Relaxed structures from a DFT study of an O vacancy near the interface of amorphous La2O3 on amorphous HfO2

They can include metastable forms and reference structures, such as a clean host or a free molecule. Learned potentials proposed many of the starting structures, and made any amorphous part.

A periodic cell (Hf80La72O267), relaxed in HSE06:
419
Lattice="11 11 0 -11 11 0 0 0 24.8596" pbc="T T T"
La -9.026 9.169 0.107
La 1.975 9.178 0.112
La 1.194 4.68 0.302
O 4.419 6.145 0.325
La 1.204 15.682 0.29
O 4.436 17.153 0.3
Hf -1.324 7.13 0.352
O -2.715 13.166 0.374
O 8.296 13.192 0.357
Hf -1.327 18.111 0.36
O 0.582 7.402 0.88
La -3.414 10.54 0.895
La 7.604 10.537 0.911
O -10.289 10.833 0.87
O 0.726 10.851 0.88
O 0.585 18.383 0.873
La -6.602 12.933 1.104
La 4.403 12.937 1.097
O -2.157 8.521 1.45
O -2.147 19.518 1.448
O 0.326 3.01 1.492
La -3.391 4.362 1.456
O 0.327 14.023 1.493
La -3.393 15.348 1.476
O -5.097 8.581 1.57
O 5.909 8.566 1.601
O -1.473 5.621 1.701
O -1.482 16.621 1.724
O -8.11 8.566 2.06
O 2.892 8.581 2.065
O -4.965 11.593 2.273
O 6.042 11.592 2.265
O -7.197 14.759 2.397
O 3.809 14.766 2.383
La 4.043 16.965 2.831
La 4.043 5.957 2.851
O -4.606 5.72 3.046
La -10.213 11.782 2.967
La 0.798 11.783 2.979
O -7.725 11.816 3.135
O 3.287 11.828 3.137
O -4.607 16.705 3.059
La -6.427 9.771 3.219
La 4.576 9.771 3.229
La 0.822 7.954 3.337
La 0.813 18.95 3.331
La -3.287 7.708 3.42
O 9.523 11.19 3.432
La -3.292 18.697 3.423
O -2.833 3.49 3.532
O -1.457 11.192 3.463
O -2.828 14.478 3.549
La -0.356 4.259 3.673
O 1.597 5.854 3.711
La -0.354 15.259 3.676
O 1.602 16.858 3.716
La -3.4 12.248 4.005
La 7.599 12.261 4
O 1.019 2.575 4.522
O -1.248 7.859 4.462
O -4.409 9.37 4.504
O 6.597 9.367 4.513
O -9.892 10.004 4.463
O 1.126 10.005 4.472
O 1.027 13.582 4.526
La -7.497 13.739 4.543
La 3.504 13.752 4.538
O -1.252 18.856 4.463
O 4.286 4.936 5.037
O -7.135 8.238 5.019
O 3.876 8.213 5.014
O 4.29 15.954 5.016
La -4.399 4.541 5.226
O -5.192 13.273 5.267
O 5.809 13.289 5.265
La -4.4 15.525 5.25
La -1.1 10.074 5.68
La 9.89 10.07 5.67
O -0.914 4.375 5.848
O -3.666 6.659 5.808
O -3.666 17.652 5.811
O -0.906 15.374 5.854
La -8.335 10.434 6.216
La 2.67 10.446 6.228
O -2.558 11.858 6.179
O 8.447 11.866 6.169
La 2.628 6.391 6.343
La 2.626 17.39 6.333
O 0.694 7.616 6.53
La 5.696 8.245 6.532
La -5.308 8.25 6.53
O 0.695 18.615 6.527
La -1.381 6.556 6.614
La -1.382 17.554 6.617
O -8.137 12.928 6.737
O 2.87 12.935 6.738
La 0.549 2.631 6.891
La 0.551 13.638 6.897
O -5.921 10.465 7.123
O 5.079 10.463 7.123
O -10.408 10.848 7.154
O 0.599 10.852 7.164
La -4.432 12.238 7.404
La 6.569 12.235 7.397
O 1.705 4.531 7.646
O 1.709 15.535 7.647
O -1.855 8.812 7.657
O -1.854 19.812 7.65
O -7.948 8.722 7.837
O 3.05 8.724 7.837
O 4.313 5.842 7.908
O 4.319 16.842 7.896
O -4.539 14.523 7.99
O 6.461 14.506 8.021
La -7.08 14.506 8.278
La 3.924 14.506 8.282
La 0.65 8.848 8.534
La 0.649 19.853 8.526
O -1.376 5.946 8.9
O -1.381 16.938 8.903
O -5.084 8.161 9.089
O 5.917 8.159 9.091
O 0.497 2.374 9.3
O 0.489 13.377 9.306
La -6.65 9.982 9.361
La 4.35 9.973 9.365
O -3.565 11.274 9.513
O 7.434 11.273 9.499
La -3.276 4.81 9.576
O -6.544 12.371 9.577
O 4.444 12.363 9.579
La -3.282 15.804 9.582
La -2.945 8.997 9.662
La 8.053 9 9.659
La 0.577 4.921 9.885
La 0.576 15.926 9.888
La 3.965 6.644 9.979
O 1.697 7.094 10.009
O -8.907 10.331 10.013
O 2.093 10.323 10.022
La 3.966 17.654 9.962
O 1.695 18.097 10.004
La -1.292 12.017 10.201
La 9.711 12.021 10.186
O 2.884 4.055 10.362
O -0.757 9.641 10.372
O 2.878 15.048 10.361
O -0.756 20.65 10.362
O -1.863 3.381 10.554
O -1.89 14.359 10.561
La -8.864 12.448 10.686
La 2.13 12.443 10.686
O -5.114 15.093 11.138
O 5.878 15.107 11.119
La -4.887 12.796 11.304
La 6.102 12.804 11.287
O -7.084 8.595 11.551
O 3.92 8.588 11.562
La 1.315 19.851 11.747
O -3.144 5.926 11.764
La 1.321 8.848 11.76
O -3.142 16.918 11.766
O -2.662 12.186 12.136
O 8.33 12.193 12.107
O 0.083 1.366 12.189
O 0.081 12.371 12.205
O 4.423 5.907 12.329
O -3.356 9.537 12.32
O 7.643 9.532 12.299
O 4.411 16.914 12.318
O 0.916 4.667 12.4
O -0.219 7.135 12.375
O -7.174 12.679 12.376
O 3.818 12.683 12.376
O 0.91 15.674 12.395
O -0.223 18.14 12.362
La 3.125 14.955 12.743
La 3.139 3.952 12.752
Hf -4.653 5.154 12.814
Hf -4.641 16.148 12.835
La -1.412 3.261 12.863
La -1.414 14.25 12.877
La -2.339 7.678 13.101
La -2.342 18.669 13.096
O -8.981 10.717 13.219
O 2.013 10.714 13.227
Hf -6.772 7.717 13.313
Hf 4.24 7.71 13.327
O 7.179 14.32 13.335
O -3.817 14.308 13.359
O 2.226 18.478 13.546
O 2.236 7.465 13.552
Hf -2.98 10.974 13.62
Hf 8.014 10.976 13.588
O -4.996 11.773 13.592
O 6.003 11.774 13.566
O -4.779 7.195 13.667
O 6.23 7.192 13.677
Hf 0.735 6.168 13.799
Hf 0.724 17.178 13.797
Hf -7.153 11.385 13.996
Hf 3.841 11.379 13.99
Hf 0.387 0.579 14.093
O -1.152 9.896 14.114
O 9.839 9.889 14.106
Hf 0.385 11.589 14.113
O 4.394 9.449 14.42
O -6.607 9.451 14.417
O -1.449 1.514 14.493
O -1.432 12.528 14.544
O -5.8 15.373 14.481
O 5.195 15.372 14.468
O 1.303 2.268 14.62
O 1.334 13.271 14.617
O -0.422 4.576 14.722
O -0.414 15.572 14.714
O -3.107 16.831 14.833
O 2.374 5.009 14.876
O -3.103 5.864 14.853
Hf 6.269 13.461 14.942
O 2.372 16.031 14.866
O -0.678 7.26 15.036
Hf -4.731 13.457 14.962
O -0.697 18.249 15.02
O -6.818 12.986 15.087
O 4.197 12.97 15.089
O -3.353 8.967 15.437
O -6.558 7.062 15.465
O 4.45 7.058 15.475
O 7.645 8.952 15.45
O 7.461 11.748 15.642
Hf -4.465 7.131 15.738
O -3.522 11.764 15.662
Hf 6.55 7.108 15.755
O -8.286 10.875 15.914
O 2.723 10.869 15.92
O -2.962 3.274 16.023
Hf 1.104 3.696 15.966
Hf 1.12 14.704 15.951
Hf 4.107 4.881 16.127
Hf -1.577 5.538 16.138
Hf -1.278 8.972 16.067
O -2.959 14.301 16.066
Hf 4.105 15.904 16.109
Hf -1.604 16.463 16.145
Hf -1.29 19.943 16.052
O -0.023 11.007 16.177
O 10.971 11.014 16.162
Hf -7.061 9.109 16.41
Hf 3.948 9.102 16.418
O -5.886 11.018 16.498
O 5.122 10.999 16.513
Hf 9.256 12.451 16.58
Hf -1.733 12.453 16.665
O 2.884 3.415 16.869
O 0.418 5.646 16.898
O -5.565 14.026 16.878
O 5.461 14.015 16.871
O 2.906 14.431 16.854
O 0.394 16.666 16.898
Hf 6.838 10.239 17.035
Hf -4.175 10.254 17.036
O -2.315 18.189 17.045
O -2.273 7.251 17.072
O -0.305 2.834 17.186
O -5.081 5.581 17.187
O 2.228 8.373 17.198
O 5.751 8.438 17.22
O -5.253 8.452 17.204
Hf -7.245 12.518 17.181
Hf 3.776 12.523 17.174
O -0.311 13.895 17.156
O -5.072 16.569 17.197
O 2.219 19.373 17.177
O -2.18 10.443 17.433
O 8.835 10.489 17.433
Hf -9.567 10.334 17.546
O 3.358 6.035 17.647
Hf 1.452 10.351 17.561
O 3.339 17.044 17.639
O -0.151 8.968 17.745
O -0.172 19.937 17.717
Hf 7.133 14.666 17.83
Hf -3.899 14.664 17.863
O -2.25 4.921 17.996
O 1.856 12.378 18.046
O -2.244 15.877 18.032
O -9.162 12.351 18.08
O -3.102 12.82 18.207
O 8.017 12.872 18.21
Hf 1.45 6.589 18.313
O -7.517 10.303 18.265
O 3.485 10.306 18.285
Hf 1.425 17.604 18.308
O 1.436 4.503 19.023
Hf -6.163 6.246 18.965
Hf 4.851 6.275 18.984
O -4.758 10.297 18.987
O 6.251 10.316 18.981
O 1.418 15.517 19.013
O -0.881 12.049 19.118
O -6.386 12.681 19.149
O 4.623 12.682 19.146
Hf 0.57 2.626 19.196
Hf -2.105 6.529 19.191
Hf 0.577 13.631 19.162
Hf -2.122 17.504 19.188
O -2.508 19.485 19.198
O -2.514 8.506 19.264
Hf -1.138 10.012 19.336
O -0.859 1.001 19.429
Hf 9.848 9.984 19.357
O -4.149 6.524 19.619
O -0.134 6.954 19.646
O -10.052 10.212 19.553
O 0.938 10.307 19.582
O -4.138 17.521 19.605
O -0.151 17.98 19.675
O 7.013 14.442 19.831
O 4.445 15.56 19.842
O 4.474 4.574 19.852
Hf -6.536 10.783 19.945
O -3.965 14.421 19.866
Hf 4.488 10.787 19.953
O 2.736 6.647 20.089
O -6.217 7.926 20.096
O 4.821 7.936 20.149
O 2.71 17.641 20.09
Hf -4.317 8.621 20.163
Hf 6.744 8.66 20.166
O -1.063 3.379 20.29
O -1.052 14.29 20.314
Hf -2.556 12.855 20.35
Hf 8.46 12.918 20.35
Hf 2.449 4.681 20.833
O -2.506 10.756 20.796
O 1.725 13.616 20.839
Hf -5.73 13.841 20.794
Hf 5.274 13.844 20.783
Hf 2.434 15.677 20.827
O 1.72 2.623 20.861
O -7.844 9.652 21.175
O 3.179 9.656 21.188
O -1.927 5.884 21.296
O -0.645 9.118 21.259
O -1.936 16.837 21.299
O -0.709 20.204 21.288
O -5.264 9.955 21.406
O 5.769 9.985 21.426
O 0.663 5.224 21.517
Hf 1.245 9.944 21.485
Hf -9.784 9.953 21.477
O 0.646 16.211 21.514
O -4.283 12.681 21.638
O 6.751 12.678 21.609
O -6.872 12.056 21.661
O 4.144 12.064 21.664
Hf -7.396 7.645 21.846
O -3.439 7.949 21.819
O 7.554 7.889 21.827
Hf -0.172 7.03 21.942
Hf 3.63 7.642 21.868
Hf -0.19 18.014 21.933
O -7.258 14.501 22.033
O 3.739 14.504 22.024
Hf -0.875 4.054 22.27
Hf -0.887 15.031 22.273
O -4.87 15.219 22.325
O 6.13 15.228 22.303
O -1.885 2.208 22.389
O 1.55 8.121 22.436
O -1.907 13.192 22.413
O 1.522 19.125 22.415
Hf -3.638 5.944 22.508
Hf -2.416 9.565 22.539
Hf -3.638 16.921 22.536
O 3.006 5.837 22.594
Hf 8.524 9.511 22.584
O 2.994 16.841 22.593
O -5.616 6.673 22.696
O 5.388 6.656 22.74
O -9.893 11.449 22.695
O 1.103 11.442 22.691
Hf -8.505 13.012 22.824
Hf 2.496 13.013 22.815
Hf -6.003 10.705 23.126
Hf 4.998 10.699 23.134
O 0.647 3.132 23.375
O -2.595 4.393 23.412
O -1.283 8.085 23.38
O 0.651 14.12 23.368
O -2.588 15.378 23.445
O -1.294 19.059 23.379
Hf -3.733 13.558 23.498
Hf 7.276 13.558 23.487
Hf 4.515 4.759 23.633
Hf 4.519 15.763 23.613
O -0.382 5.751 23.668
O -6.892 8.81 23.654
O 4.115 8.804 23.669
O -0.381 16.739 23.667
O -4.308 9.436 23.838
O 6.684 9.412 23.869
O 9.031 10.775 23.94
O -1.925 10.738 23.973
O -7.621 11.579 24.137
O 3.377 11.583 24.133
O -4.937 11.978 24.201
O 6.073 11.978 24.189
O 3.078 3.385 24.386
O 3.085 14.388 24.375
O -3.575 6.619 24.453
O -3.575 17.604 24.485
La -0.515 1.423 24.557
La -0.517 12.432 24.578
Hf -5.312 7.739 24.65
Hf 5.684 7.722 24.682
O -5.131 14.622 24.786
O 5.875 14.622 24.764

A periodic cell (Hf80La72O267, charge -1, net moment 1 μB), relaxed in HSE06:
419
Lattice="11 11 0 -11 11 0 0 0 24.8596" pbc="T T T"
La -9.042 9.193 0.08
La 1.975 9.175 0.11
La 1.196 4.668 0.302
O 4.415 6.143 0.317
Hf -1.327 7.12 0.35
La 1.191 15.69 0.277
O 4.424 17.158 0.298
Hf -1.331 18.134 0.347
O -2.709 13.171 0.373
O 8.279 13.186 0.359
O 0.579 7.399 0.875
La -3.411 10.532 0.899
La 7.587 10.535 0.871
O -10.313 10.831 0.884
O 0.732 10.85 0.882
O 0.584 18.394 0.862
La -6.593 12.94 1.108
La 4.402 12.938 1.083
La -3.393 4.351 1.448
O 0.32 3.007 1.496
O -2.151 8.514 1.453
O 0.321 14.03 1.493
La -3.378 15.356 1.46
O -2.148 19.534 1.45
O -5.097 8.583 1.564
O 5.904 8.556 1.593
O -1.477 5.617 1.704
O -1.482 16.643 1.727
O -8.119 8.596 2.044
O 2.889 8.57 2.065
O -4.961 11.591 2.279
O 6.034 11.588 2.254
O -7.215 14.767 2.393
O 3.808 14.759 2.387
La 4.04 5.964 2.835
La 4.041 16.954 2.829
O -4.609 5.712 3.045
La -10.205 11.787 2.97
La 0.796 11.784 2.98
O -4.607 16.706 3.049
O -7.718 11.823 3.15
O 3.281 11.817 3.144
La -6.431 9.769 3.213
La 4.577 9.769 3.219
La 0.81 7.95 3.328
La 0.812 18.961 3.305
La -3.291 7.7 3.417
La -3.285 18.701 3.412
O -2.837 3.479 3.532
O -1.462 11.191 3.457
O 9.546 11.202 3.472
O -2.825 14.485 3.54
La -0.363 4.253 3.676
O 1.59 5.856 3.709
La -0.348 15.268 3.671
O 1.602 16.869 3.705
La 7.595 12.245 3.996
La -3.399 12.256 4.003
O 1.022 2.582 4.531
O -1.254 7.854 4.465
O -4.406 9.364 4.503
O 6.601 9.372 4.503
O -9.882 10 4.463
O 1.114 10 4.469
O 1.03 13.585 4.524
La 3.509 13.742 4.539
La -7.501 13.752 4.546
O -1.247 18.861 4.462
O 4.287 4.952 5.026
O -7.129 8.23 5.015
O 3.876 8.234 5.022
O 4.289 15.945 5.018
La -4.396 4.532 5.227
La -4.4 15.537 5.228
O -5.188 13.287 5.266
O 5.813 13.28 5.264
La -1.107 10.069 5.678
La 9.896 10.072 5.672
O -3.668 6.653 5.807
O -0.902 15.378 5.85
O -3.665 17.657 5.805
O -0.924 4.369 5.852
La -8.331 10.442 6.214
La 2.668 10.439 6.219
O -2.557 11.86 6.176
O 8.436 11.856 6.173
La 2.631 6.393 6.346
La 2.626 17.393 6.332
O 0.692 7.609 6.534
La -5.304 8.251 6.528
La 5.704 8.256 6.528
O 0.692 18.61 6.543
La -1.384 6.55 6.619
La -1.382 17.555 6.618
O -8.133 12.93 6.739
O 2.87 12.931 6.738
La 0.552 2.632 6.902
La 0.555 13.639 6.896
O -5.919 10.468 7.122
O 5.081 10.467 7.124
O 0.595 10.847 7.159
O -10.403 10.853 7.154
La -4.43 12.239 7.405
La 6.572 12.239 7.405
O 1.707 4.53 7.645
O 1.712 15.531 7.645
O -1.859 8.806 7.657
O -1.86 19.81 7.659
O -7.95 8.731 7.835
O 3.046 8.727 7.834
O 4.314 5.84 7.91
O 4.313 16.846 7.897
O -4.544 14.511 8.017
O 6.462 14.515 8.009
La -7.081 14.501 8.29
La 3.924 14.506 8.284
La 0.648 8.848 8.533
La 0.65 19.856 8.532
O -1.374 5.935 8.904
O -1.376 16.93 8.9
O -5.088 8.166 9.087
O 5.918 8.166 9.086
O 0.503 2.372 9.315
O 0.496 13.375 9.307
La -6.652 9.985 9.362
La 4.347 9.977 9.363
O -3.561 11.269 9.507
O 7.44 11.281 9.517
La -3.269 4.796 9.589
O -6.548 12.368 9.585
O 4.451 12.363 9.584
La -3.281 15.806 9.588
La -2.949 8.993 9.669
La 8.053 9.002 9.668
La 0.578 4.921 9.902
La 0.579 15.926 9.892
La 3.969 6.644 9.982
O 1.7 7.097 10.009
O -8.908 10.331 10.022
O 2.091 10.329 10.02
La 3.966 17.655 9.968
O 1.697 18.098 10.004
La -1.289 12.014 10.197
La 9.713 12.019 10.218
O 2.89 4.066 10.367
O -0.758 9.644 10.365
O 2.886 15.053 10.361
O -0.756 20.642 10.371
O -1.858 3.374 10.574
O -1.881 14.364 10.564
La -8.87 12.439 10.718
La 2.134 12.445 10.697
O -5.108 15.099 11.148
O 5.892 15.084 11.139
La -4.885 12.803 11.308
La 6.114 12.785 11.314
O -7.084 8.59 11.556
O 3.922 8.591 11.556
O -3.155 16.949 11.749
O -3.156 5.941 11.753
La 1.322 8.852 11.759
La 1.317 19.852 11.761
O -2.661 12.182 12.129
O 8.34 12.196 12.148
O 0.079 1.356 12.212
O 0.082 12.353 12.202
O 4.431 5.915 12.332
O -3.351 9.532 12.32
O 7.655 9.555 12.32
O 4.422 16.91 12.315
O 0.925 4.673 12.401
O -0.218 7.139 12.367
O -7.166 12.686 12.38
O 3.828 12.678 12.38
O 0.915 15.666 12.394
O -0.218 18.133 12.361
La 3.148 3.961 12.755
Hf -4.642 5.15 12.825
La 3.137 14.955 12.75
Hf -4.628 16.161 12.844
La -1.395 3.236 12.9
La -1.403 14.238 12.876
La -2.337 7.67 13.109
La -2.336 18.688 13.096
O -8.98 10.724 13.209
O 2.022 10.718 13.226
Hf -6.767 7.709 13.321
Hf 4.24 7.718 13.325
O -3.807 14.313 13.357
O 7.195 14.323 13.366
O 2.234 7.481 13.55
Hf -2.978 10.973 13.617
Hf 8.037 10.98 13.64
O -4.989 11.774 13.586
O 6.011 11.779 13.598
O 2.228 18.469 13.55
O -4.774 7.191 13.674
O 6.232 7.21 13.676
Hf 0.731 6.18 13.804
Hf 0.721 17.171 13.799
Hf -7.156 11.381 13.996
Hf 3.851 11.389 14.005
Hf 0.392 0.575 14.14
O -1.154 9.885 14.122
O 9.86 9.883 14.117
Hf 0.392 11.576 14.118
O -6.603 9.449 14.41
O 4.391 9.453 14.42
O -1.438 12.51 14.533
O -5.8 15.37 14.477
O 5.197 15.382 14.468
O -1.421 1.514 14.557
O 1.336 2.273 14.608
O 1.314 13.27 14.615
O -0.413 4.581 14.712
O -0.424 15.562 14.706
O -3.121 16.822 14.805
O 2.383 5.037 14.866
O -3.099 5.854 14.855
O 2.37 16.018 14.866
O -0.688 7.251 15.028
Hf -4.726 13.459 14.96
Hf 6.279 13.465 14.965
O -0.706 18.235 15.018
O -6.805 12.977 15.088
O 4.188 12.995 15.085
O 7.637 8.979 15.422
O -6.557 7.061 15.466
O 4.454 7.061 15.471
O -3.353 8.951 15.455
Hf -4.464 7.119 15.747
O -3.528 11.756 15.663
O 7.48 11.785 15.669
Hf 6.565 7.13 15.751
Hf 1.131 3.71 15.939
O -8.291 10.869 15.898
O 2.712 10.878 15.916
Hf 1.107 14.703 15.956
O -2.95 3.325 16.076
Hf 4.12 4.909 16.124
Hf -1.286 8.938 16.068
O -2.951 14.3 16.058
Hf 4.103 15.884 16.115
Hf -1.621 16.461 16.125
Hf -1.287 19.943 16.076
Hf -1.597 5.455 16.161
O -0.024 11.009 16.181
O 10.977 10.995 16.183
Hf -7.066 9.114 16.407
Hf 3.945 9.105 16.414
O -5.886 11.007 16.5
O 5.108 11.021 16.488
Hf -1.734 12.438 16.649
Hf 9.272 12.457 16.723
O 2.908 3.437 16.856
O 0.411 5.671 16.887
O -5.546 14.017 16.878
O 5.429 14.046 16.868
O 2.884 14.42 16.859
O 0.385 16.649 16.881
Hf -4.178 10.247 17.05
Hf 6.826 10.262 17.029
O -2.357 18.186 17.011
O -0.314 2.946 17.137
O -2.278 7.202 17.073
O -5.086 5.584 17.196
O -5.259 8.448 17.21
O 2.221 8.377 17.183
O 5.749 8.455 17.203
Hf -7.24 12.518 17.17
Hf 3.764 12.527 17.178
O -0.312 13.869 17.162
O -5.071 16.576 17.197
O 2.23 19.366 17.184
O -2.178 10.445 17.435
O 8.816 10.427 17.412
O 3.357 6.052 17.65
Hf -9.587 10.324 17.564
Hf 1.447 10.345 17.558
O 3.329 17.028 17.63
O -0.159 8.954 17.744
O -0.147 19.892 17.724
Hf -3.887 14.659 17.863
Hf 7.09 14.682 17.864
O -9.155 12.376 18.023
O -2.243 15.881 18.019
O -2.253 4.895 18.051
O 1.852 12.364 18.062
O -3.079 12.821 18.207
O 7.838 12.824 18.205
Hf 1.439 6.592 18.306
O -7.535 10.312 18.257
O 3.49 10.302 18.277
Hf 1.409 17.607 18.288
O -0.925 1.102 18.933
O 1.436 4.511 19.007
Hf -6.187 6.26 18.965
Hf 4.852 6.268 18.99
O -4.779 10.304 18.994
O 6.249 10.303 18.976
O 1.417 15.5 19.008
Hf 0.592 2.626 19.138
O 4.627 12.683 19.141
Hf -2.124 6.532 19.191
O -2.538 8.513 19.24
O -0.877 12.028 19.174
O -6.405 12.674 19.155
Hf 0.571 13.625 19.169
Hf -2.114 17.507 19.185
O -2.502 19.476 19.175
Hf -1.142 9.997 19.339
Hf 9.798 10.047 19.377
O -4.169 6.536 19.621
O -10.098 10.323 19.558
O 0.942 10.274 19.575
O -4.138 17.5 19.62
O -0.142 17.907 19.648
O -0.149 6.958 19.651
O 4.455 15.559 19.832
O 4.466 4.565 19.852
Hf 4.496 10.784 19.949
O -3.975 14.4 19.865
O 7.032 14.465 19.861
Hf -6.576 10.771 19.953
O 2.725 6.642 20.095
O -6.238 7.95 20.085
O 2.711 17.637 20.072
O 4.819 7.928 20.153
Hf -4.331 8.63 20.165
Hf 6.758 8.642 20.159
O -1.017 3.284 20.311
Hf 8.493 12.878 20.33
O -1.065 14.288 20.313
Hf -2.561 12.84 20.356
O 1.73 2.602 20.833
Hf 2.441 4.669 20.827
O -2.537 10.731 20.799
O 1.721 13.61 20.844
Hf -5.741 13.829 20.79
Hf 5.287 13.844 20.782
Hf 2.431 15.677 20.817
O -7.924 9.657 21.138
O 3.184 9.656 21.192
O -0.725 20.04 21.219
O -1.935 5.857 21.293
O -0.65 9.118 21.262
O -1.937 16.827 21.298
O -5.311 9.938 21.412
O 5.781 9.989 21.416
O 0.651 5.209 21.504
Hf 1.247 9.939 21.482
Hf -9.88 9.974 21.474
O 0.649 16.196 21.523
O -4.296 12.668 21.648
O 6.765 12.666 21.59
O -6.885 12.047 21.673
O 4.148 12.066 21.659
Hf -7.428 7.673 21.832
O -3.435 7.945 21.811
O 7.563 7.889 21.837
Hf -0.172 7.019 21.933
Hf 3.624 7.632 21.861
Hf -0.195 18.012 21.933
O -7.265 14.494 22.032
O 3.739 14.506 22.015
Hf -0.886 4.048 22.279
Hf -0.893 15.028 22.267
O -4.875 15.211 22.322
O 6.129 15.222 22.311
O -1.909 2.23 22.406
O 1.544 8.116 22.43
O -1.913 13.182 22.411
O 1.508 19.131 22.416
Hf -3.643 5.943 22.511
Hf 8.565 9.541 22.498
Hf -2.415 9.556 22.544
Hf -3.64 16.921 22.526
O 2.997 5.827 22.593
O 2.994 16.853 22.578
O 5.383 6.649 22.732
O -5.618 6.677 22.694
O 1.102 11.439 22.685
O -9.875 11.421 22.767
Hf -8.511 13.002 22.825
Hf 2.497 13.012 22.808
Hf -6 10.716 23.137
Hf 4.996 10.688 23.122
O 0.643 3.122 23.368
O -2.602 4.405 23.436
O -1.288 8.065 23.373
O 0.641 14.117 23.369
O -2.595 15.373 23.441
O -1.277 19.099 23.387
Hf -3.737 13.559 23.496
Hf 7.27 13.559 23.476
Hf 4.511 4.756 23.625
O -6.9 8.823 23.643
Hf 4.51 15.771 23.605
O -0.374 5.74 23.666
O 4.103 8.796 23.663
O -0.403 16.739 23.672
O -4.307 9.438 23.833
O 6.661 9.416 23.857
O 9.014 10.779 23.916
O -1.913 10.723 23.983
O 3.373 11.58 24.128
O -7.604 11.587 24.16
O -4.926 11.979 24.217
O 6.06 11.985 24.174
O 3.075 3.378 24.384
O 3.076 14.393 24.368
La -0.531 1.412 24.548
O -3.584 6.629 24.455
O -3.571 17.606 24.477
Hf -5.324 7.741 24.641
La -0.517 12.43 24.577
Hf 5.686 7.724 24.666
O -5.133 14.624 24.788
O 5.861 14.629 24.768
